DFT results

FO₅RbU₂ (space group P4/mmm) by r2SCAN+U => electric field gradient (EFG) Vzz at rubidium nuclei -0.32 ×10²¹ V/m², EFG asymmetry parameter η at the Rb site 0.00, magnitude of the Rb quadrupole coupling constant 1.02 MHz, max. NQR freq. (Rb) 0.509 MHz, electric field gradient (EFG) Vzz at fluorine nuclei 5.87 ×10²¹ V/m², EFG asymmetry parameter η at the F site 0.00
Cl₄I₂Rb₂Th (space group I4/mmm) by r2SCAN+rVV10 => electric field gradient (EFG) Vzz at rubidium nuclei 1.50 ×10²¹ V/m², EFG asymmetry parameter η at the Rb site 0.00, magnitude of the Rb quadrupole coupling constant 4.84 MHz, max. NQR freq. (Rb) 2.42 MHz, electric field gradient (EFG) Vzz at thorium nuclei 28.4 ×10²¹ V/m², EFG asymmetry parameter η at the Th site 0.00
C₂₈H₂₂CuF₁₂N₈OP₂ (space group C2) by r2SCAN+rVV10 => electric field gradient (EFG) Vzz at oxygen nuclei -15.7 ×10²¹ V/m², EFG asymmetry parameter η at the O site 0.64, magnitude of the O quadrupole coupling constant 9.69 MHz, max. NQR freq. (O) 2.72 MHz
AlGaSc (space group Immm) by r²SCAN => electric field gradient (EFG) Vzz at scandium nuclei -2.74 ×10²¹ V/m², EFG asymmetry parameter η at the Sc site 0.10, magnitude of the Sc quadrupole coupling constant 14.6 MHz, max. NQR freq. (Sc) 3.12 MHz, electric field gradient (EFG) Vzz at gallium nuclei 4.05 ×10²¹ V/m², EFG asymmetry parameter η at the Ga site 0.71
AlCaCuMg (space group C2/m) by r²SCAN => electric field gradient (EFG) Vzz at aluminum nuclei 1.68 ×10²¹ V/m², EFG asymmetry parameter η at the Al site 0.93, magnitude of the Al quadrupole coupling constant 5.94 MHz, max. NQR freq. (Al) 1.59 MHz
In₃Ni₂RhY₃ (space group P6̄2m) by r²SCAN => electric field gradient (EFG) Vzz at rhodium nuclei 4.90 ×10²¹ V/m², EFG asymmetry parameter η at the Rh site 0.00, electric field gradient (EFG) Vzz at indium nuclei 2.18 ×10²¹ V/m², EFG asymmetry parameter η at the In site 0.41, magnitude of the In quadrupole coupling constant 40.6 MHz, max. NQR freq. (In) 6.68 MHz
Co₃NiO₈ (space group R3̄m) by r2SCAN+U+rVV10 => electric field gradient (EFG) Vzz at nickel nuclei -2.53 ×10²¹ V/m², EFG asymmetry parameter η at the Ni site 0.22, magnitude of the Ni quadrupole coupling constant 9.93 MHz, max. NQR freq. (Ni) 5.00 MHz, electric field gradient (EFG) Vzz at cobalt nuclei 13.5 ×10²¹ V/m², EFG asymmetry parameter η at the Co site 0.06
Bi₄Ca₂Sn (space group I4/mmm) by r2SCAN+rVV10 => electric field gradient (EFG) Vzz at calcium nuclei 0.84 ×10²¹ V/m², EFG asymmetry parameter η at the Ca site 0.66, magnitude of the Ca quadrupole coupling constant 0.834 MHz, max. NQR freq. (Ca) 0.170 MHz, electric field gradient (EFG) Vzz at tin nuclei 11.4 ×10²¹ V/m², EFG asymmetry parameter η at the Sn site 0.00
Na₃Np₂Se₆V (space group C2/m) by r²SCAN => electric field gradient (EFG) Vzz at vanadium nuclei -1.23 ×10²¹ V/m², EFG asymmetry parameter η at the V site 0.80, magnitude of the V quadrupole coupling constant 1.55 MHz, max. NQR freq. (V) 0.310 MHz
CsO₄SiY (space group P2₁/m) by r²SCAN => electric field gradient (EFG) Vzz at silicon nuclei -2.08 ×10²¹ V/m², EFG asymmetry parameter η at the Si site 0.57
HfLaRh (space group P4/nmm) by r²SCAN => electric field gradient (EFG) Vzz at lanthanum nuclei 3.51 ×10²¹ V/m², EFG asymmetry parameter η at the La site 0.00, magnitude of the La quadrupole coupling constant 17.5 MHz, max. NQR freq. (La) 3.75 MHz, electric field gradient (EFG) Vzz at hafnium nuclei 16.4 ×10²¹ V/m², EFG asymmetry parameter η at the Hf site 0.00
AcGe₂LiPd₂ (space group P3̄m1) by r²SCAN => electric field gradient (EFG) Vzz at palladium nuclei 1.87 ×10²¹ V/m², EFG asymmetry parameter η at the Pd site 0.00, magnitude of the Pd quadrupole coupling constant 29.9 MHz, max. NQR freq. (Pd) 8.96 MHz, electric field gradient (EFG) Vzz at germanium nuclei -4.05 ×10²¹ V/m², EFG asymmetry parameter η at the Ge site 0.00